| Crystal | Space group | Case | Functional | Remark | Result |
|---|---|---|---|---|---|
| a-In₂O₃ | - | O atom (bonded to 4 In at 2.10 to 2.45 Å), defect-free, melt-quenched sample 5 | LAK on r²SCAN geometries | such values missed their lab check; a learned potential made the glass | C_Q(¹⁷O) -3.30 MHz |
| monoclinic HfO₂ | #14 | Cuᵢ–Ca_Hf pair, charge +2, spin 1/2, about C1 symmetry, nucleus: Ca with 7 O at 2.18 to 2.39 Å and 1 Cu at 2.56 Å, part of the defect, 2.37 Å from the atom with the most spin | PBEsol on HSE06 geometries | - | calcium-43 NQCC -2.26 MHz; ∫(ρ↑ − ρ↓) dV over the atom's Voronoi cell 0.007 electrons |
| HfSiO₄ | #141 | Au_Si | hybrid DFT (HSE06) | - | minimum Au–O interatomic distance in charge state -2 1.91 Å; magnitude of the Au displacement from its lattice site for defect charge -2 0.70 Å; minimum Au–O interatomic distance in charge state -3 1.93 Å; magnitude of the Au displacement from its lattice site for defect charge -3 0.89 Å |
| α-cristobalite SiO₂(101) surface with 4.9 single silanol groups per nm² | - | surface O atom (bonded to Si, and to Hf of the adsorbate; 0.3 Å below the adsorbate-free surface's top heavy atom) beside the adsorbed product of the step O-Hf(NEt2)3* + H → O-Hf(NEt2)2* + HNEt2 (earlier: Hf(NEt2)4 binds at O-H and loses NEt2 as HNEt2), surface concentration Γ = 0.61 nm⁻² | r²SCAN ΔSCF on r²SCAN+rVV10 geometries | its lab check passed, but had no case like this; the product may have lower forms | O 1s binding energy (referenced to the vacuum level of the adsorbate-free surface, calibrated to one measured line) 536.34 eV; O 1s binding energy shift relative to the substrate peak -1.63 eV; O 1s core-level shift excluding final-state screening, relative to the same line of the substrate -0.90 eV; final-state relaxation term in BE(O 1s) − BE(substrate O 1s) -0.73 eV |
| GaAs | - | Hᵢ–O_As pair, charge +2, Cs symmetry, local vibrational mode: the 3rd highest of 5, a bend or wag of H across its bond to O | DFT (r2SCAN) | - | harmonic vibrational frequency 532 1/cm; harmonic frequency calculated in the 64-atom host supercell with one k-point 535 1/cm; harmonic wavenumber with deuterium substituted for the hydrogen atom of the defect 412 1/cm; ¹⁸O-labelled mode wavenumber in the harmonic approximation (label replacing the ¹⁶O of the defect) 527 1/cm |
| amorphous In-Zn oxide (In:Zn = 5:1) | - | O atom (bonded to 3 In and 1 Zn; 3.93 Å from the defect) at interstitial H (charge -1; as a hydroxyl; nearest metals Zn at 2.5 Å, In at 2.6 Å, In at 2.9 Å, In at 2.9 Å and In at 3.0 Å) | DFT (r2SCAN) | such values missed their lab check; a learned potential made the glass; it may ionize in a larger cell; metals trap two of the electrons, and in HSE06 such forms are almost never as stable as charge +1 | C_Q(¹⁷O) 2.65 MHz; EFG asymmetry parameter η 0.55 |
| Co on a Ni site at the Σ9 (221)[11̄0] symmetric tilt grain boundary of CsCl-structured NiAl | - | one segregated atom for every 0.74 nm² of boundary | DFT (r2SCAN) | not checked against measurements; the cut leaves faces that lie above the crystal's plain ones | change in ideal work of separation per segregant atom, Rice-Wang thermodynamic model, segregant at its most favourable site on either fracture surface (negative if embrittling) -0.27 eV; Δ(2γ_int), solute at its most stable site on either fracture surface -0.06 J m⁻²; surface segregation energy from a substitutional site in bulk NiAl, solute at its most stable site on either fracture surface (negative if bound) -0.09 eV |
| tin-doped cubic BN (space group F-43m), 1.56% B-site substitution, 1.3×10²¹ cm⁻³ | - | neutral dopants on a regular lattice, r2SCAN cell of the dopant-free crystal, SOC off | LAK on r²SCAN geometries | not checked against measurements | Fermi energy measured from the bottom of the conduction band in the dopant-free host with as many added electrons and a uniform neutralizing background 0.468 eV |
| the gas-phase ligand exchange In(C2H5)2Cl + Zn(C2H5)2 → In(C2H5)3 + Zn(C2H5)Cl | - | - | ωB97X-D3(BJ) | - | ΔrS(298 K, 1 bar) -16.4 J/(mol K); ΔZPE of reaction -1.4 kJ/mol |
| amorphous Ga-Zn mixed oxide with a molar Ga-to-Zn ratio of 2:1 | - | O atom (neighbours Ga at 1.85 Å (which has 4 O), Ga at 1.92 Å (4 O), Ga at 1.96 Å (5 O); 2.21 Å from the defect) at an O vacancy (charge +2; the missing O was bonded to 3 Ga; nearest metals Ga at 2.0 Å, Ga at 2.2 Å, Ga at 2.4 Å, Zn at 3.1 Å and Ga at 3.1 Å), broadening = 1 eV, energy calibrated to expt. ZnO peak | r²SCAN with half a core hole | such values missed their lab check; a learned potential made the glass | onset energy of the oxygen K-edge NEXAFS spectrum at the 0.25 Mb level 532.96 eV; centroid energy of the O K-edge absorption spectrum between 528 and 548 eV 539.19 eV; energy position of peak 1 of 3 in the O K-edge X-ray absorption near-edge structure 535.0 eV; hν at the 2nd of 3 O K-edge absorption maxima 539.5 eV; position of the 3rd of 3 oxygen K-edge X-ray absorption peaks 542.6 eV |
| ordered Hf₀.₅Zr₀.₅O₂ | #7 | Sr_Hf–Sc_Hf pair, polar orthorhombic phase, Hf and Zr in alternate (001) planes, charge 0, spin 1/2, about C1 symmetry, nucleus: Hf with 7 O at 2.02 to 2.24 Å, 2.1 Å from the atom with the most spin | r²SCAN on HSE06 geometries | a lower, rearranged state exists; the isotropic part lacks core polarization | isotropic hyperfine coupling constant of ¹⁷⁷Hf -22.8 MHz; ¹⁷⁷Hf anisotropic hyperfine parameter b (A∥ = a + 2b) -0.79 MHz |
| a-Ga₂O₃ | - | O atom (bonded to 3 Ga; 2.86 Å from the defect) at interstitial H (charge -1; as a hydroxyl; nearest metals Ga at 2.4 Å, Ga at 2.6 Å, Ga at 3.0 Å, Ga at 3.4 Å and Ga at 3.4 Å) | DFT (r2SCAN) | not checked against measurements; a learned potential made the glass; metals trap two of the electrons; includes a lasting rearrangement of the glass; without the cell's charged background, about 0.2 eV higher per unit of positive charge; with the core hole its sign may differ | O 1s XPS binding energy shift (initial-state approximation) referenced to the mean of all O sites in the defect-free film 0.21 eV; initial-state ΔBE(O 1s) vs. the same atom without the defect -0.22 eV |
| Si₃H₈* → SiH₃SiHSiH₃* + H* on CsCl-type RuSi(110), Ru/Si termination, 6.2 CO per nm² precoverage | - | supercell area of 0.97 nm² | rev-vdW-DF2 | this method missed its lab check on clean surfaces' barriers; it may split as it lands; the barrier may be too high, as the path starts above the reactants' lowest state | forward activation barrier from the adsorbed reactant 0.84 eV |
| (001)-oriented silicon with a chemisorbed hydrogen adlayer (2×1 reconstruction) | - | reaction Si(SiH3)4(g) + H* → Si(SiH3)3* + SiH4(g) (exchange with a surface group; the two bonds swap partners) at a surface Si atom, cell area 2.36 nm² | transition-state theory on HSE06-D3(BJ)//r²SCAN+rVV10 with a CCSD(T) cluster correction | not checked against measurements | log10 of the first-order rate constant in s⁻¹ for barrier crossing from the adsorbed state at 400 °C -9.2; log10 of the first-order rate constant in s⁻¹ for barrier crossing from the adsorbed state at 600 °C -4.3; log10 of the first-order rate constant in s⁻¹ for barrier crossing from the adsorbed state at 800 °C -1.2; log10 of the first-order rate constant in s⁻¹ for barrier crossing from the adsorbed state at 1000 °C 0.9 |
| wet-chemical Ge-Si bond oxidation in SiGe (Ge(SiH₃)₃-SiH₃ cluster) by aqueous H₂O₂ containing HF | - | 1 mol dm⁻³ preassociated etchant, 3 further water molecules treated explicitly, oxidation in more than one elementary step | ωB97M-V/C-PCM//B3LYP-D4 | this method missed its lab check | Gibbs free energy of association of the separated reactants into the reactant complex at 25 °C 32.5 kJ/mol; free energy of the intermediate before bond cleavage with respect to the isolated reactants at 25 °C 119.8 kJ/mol; Gibbs energy of the second transition state relative to the separated reactants (Ge-O forms, Ge-Si breaks, O-O breaks and 2 H transfers, 25 °C) 131.6 kJ/mol; ΔG(separated reactants → product complex) at 25 °C -382.4 kJ/mol |
| the reaction H2* → 2 H* on Ru(0001) precovered with 5.9 CO per nm² | - | 1.02 nm² cell | harmonic transition-state theory on r²SCAN+rVV10//rev-vdW-DF2 | the same calculation in rev-vdW-DF2 missed its lab check on clean surfaces' barriers | log10 of the backward rate constant in site⁻¹ s⁻¹ at 300 °C and unit coverages 7.0; log10 of the probability of reaction per impinging gas molecule at 300 °C, provided the layer does not block it 0.0 |